First-principles data

NiFe$_{2}$Mn (space group P-6m2), neutral iron antisite on the nickel site (FeNi), 36-atom cell by r2SCAN+rVV10 → DOS near E$_{F}$ (about ±0.4 eV) 0.875 states/eV per atom, electron spin polarization in an energy window around E$_{F}$ -61.05 %, net spin magnetisation per cell 90.48 μ_B, maximum atom-resolved spin moment 3.576 μ_B
Mo$_{9}$WGe$_{6}$ (space group C2), neutral tungsten antisite on the germanium site (WGe) (next to 9 Mo and 1 W), 32-atom cell by r2SCAN+SOC → DOS near E$_{F}$ (about ±0.4 eV) 0.628 states/eV per atom
ZrV2 (space group P63/mmc), Ti substituting for V (site 2 of 2), 1 in 24 by SOGGA → DOS near E$_{F}$ (about ±0.4 eV) 1.695 states/eV per atom
lanthanum monogermanide (space group Pnma), substitutional gallium on the germanium site (GaGe), 12.5% Ga by DFT-HSE06 → DOS near E$_{F}$ (about ±0.4 eV) 0.630 states/eV per atom
germanium(II) telluride (space group R-3m) by DFT-HSE06 → DOS near E$_{F}$ (about ±0.4 eV) 0.060 states/eV per atom
Hf4SiN3 (space group P63/mmc), S substituting for N (site 1 of 2), 1 in 18 by r2SCAN-L (remark: doubtful: the k-mesh, or the interpolation on it, may be too coarse) → DOS near E$_{F}$ (about ±0.4 eV) 0.371 states/eV per atom
Pd$_{2}$PtHfTe$_{8}$ (space group P3m1), neutral native tellurium interstitial (Te$_\text{i}$), 36-atom cell by DFT (LDA) → DOS near E$_{F}$ (about ±0.4 eV) 0.425 states/eV per atom
MgScCo4B4 (space group P4/mmm), neutral B vacancy (site 1 of 2), 40-atom cell by HISS → DOS near E$_{F}$ (about ±0.4 eV) 0.213 states/eV per atom
Al$_{7}$AuSr$_{2}$ (space group P4mm), substitutional zinc on the aluminum site (ZnAl) (site 1 of 5), 1 in 28 by DFT-PBEsol → DOS near E$_{F}$ (about ±0.4 eV) 0.308 states/eV per atom
Ni$_{31}$Si$_{12}$ (space group P321) by DFT-PBEsol → DOS near E$_{F}$ (about ±0.4 eV) 0.690 states/eV per atom
ScNi7 (space group P-6m2), Fe substituting for Ni (site 3 of 3), 1 in 21 by DFT-PBEsol → DOS near E$_{F}$ (about ±0.4 eV) 1.262 states/eV per atom, electron spin polarization in an energy window around E$_{F}$ -38.20 %, net spin magnetisation per cell 9.348 μ_B, maximum atom-resolved spin moment 2.683 μ_B
Fe8Pt3Ni (space group Pmmm), neutral Fe vacancy (site 4 of 5), 48-atom cell by DFT-PBEsol → DOS near E$_{F}$ (about ±0.4 eV) 1.093 states/eV per atom, electron spin polarization in an energy window around E$_{F}$ -29.59 %, net spin magnetisation per cell 88.81 μ_B, maximum atom-resolved spin moment 2.764 μ_B